Computed values

Task: estimate the rev-vdW-DF2 result for a sheet of Al2Si2P3Br3 (space group P31m) (1 layer).
Answer: formation energy per atom -0.41 eV atom⁻¹

Task: estimate the EV93 result for V_H (q = 0) (site 1 of 2) in N2H3I3 (space group P21/m, monoclinic) (32-site supercell).
Answer: net spin magnetisation per cell 1 Bohr magnetons and maximum local spin moment 0.397 Bohr magnetons

Q: What does TASK give for Na2CoF2Cl2 (space group C2/m, monoclinic)?
A: The maximum local spin moment is 2.713 Bohr magnetons.

Q: What does HSE06 give for Sc3CoRh2Pt6 (space group C2/m) (remark: doubtful)?
A: The V/N is 15.3 Å3/atom.

Task: estimate the r2SCAN result for Ge_Ga (next to 2 Co and 3 Ga) in La-Co-Ga compound LaCoGa6 (space group P4/mmm, tetragonal) (1-in-24 replacement).
Answer: substitution energy 0.25 eV

Q: What does r2SCAN give for Si_Ga (site 4 of 4) in Ga4AlP4Sb (space group Cm, monoclinic) (1-in-12 replacement)?
A: The lattice parameter a is 13.03 Å, the cell length b is 3.972 Å, the unit cell dimension c is 9.637 Å, the mean dopant-site bond length (CN = 4) is 2.303 Å and the relative change in volume per atom is -0.803 %.

Task: estimate the rVV10 result for SiBi4Te7 (space group P-3m1, trigonal).
Answer: elastic constant C13 24.25 GPa, elastic constant C33 46.26 GPa, elastic constant C44 27.76 GPa and ν_VRH 0.244

Q: What does HSE12 give for Bi_Pd (4-fold site) in Pd2Si (palladium silicide) (space group P31m, trigonal) (1-in-18 replacement)?
A: The DOS near EF (about ±0.4 eV) is 0.182 states/eV per atom.

Q: What does HSE06 give for Na10Pd5S9O (space group Cm, monoclinic) (small pair separation) (remark: doubtful: the reference from which the result counts may be unsound)?
A: The binding energy Eb of the defect pair (negative for attraction) is -0.343 eV.

Q: What does PBEsol give for V_Co (q = 0) in Zr-Co-Ni compound Zr2CoNi9 (space group P4/mmm, tetragonal) (48-atom cell, chemical potentials of the pure elements)?
A: The defect formation energy is 1.08 eV.

Q: What does r2SCAN+D3(BJ)-ATM give for In_i (q = 0) in In7AlAs5Sb3 (space group Pm, monoclinic) (32-site supercell)?
A: The computed gap between the highest occupied and lowest unoccupied levels is 0.000 eV.

Q: What does PBEsol+D3(BJ) give for Te substituting for Cl (6-fold site) in CsLiCl2 (space group P4/nmm) (1 in 16)?
A: The net spin magnetisation per cell is 1 Bohr magnetons and the maximum local spin moment is 0.852 Bohr magnetons.

Task: estimate the HSE06 result for YScAl2O6 (yttrium scandium aluminum oxide) (space group Pmn21, orthorhombic).
Answer: computed Eg 6.75 eV

Task: estimate the WC result for Se substituting for P (site 5 of 5) in Al6P5Sb (space group P3m1) (1 in 15) (remark: doubtful: it includes the strain energy of another functional's geometry).
Answer: substitution energy 0.48 eV

Task: estimate the r2SCAN+rVV10 result for MoWOsTe4 (molybdenum tungsten osmium telluride) (space group P-1, triclinic) (remark: doubtful: it includes the strain energy of another functional's geometry).
Answer: Mo2OsTe4–W2OsTe4 mixing energy (P-1 endmembers as reference) -2.559 meV atom⁻¹

Task: estimate the r2SCAN+SOC result for Zr4PtCu (space group P4/mmm) (remark: doubtful: it includes the strain energy of another functional's geometry).
Answer: formation energy per atom -0.44 eV atom⁻¹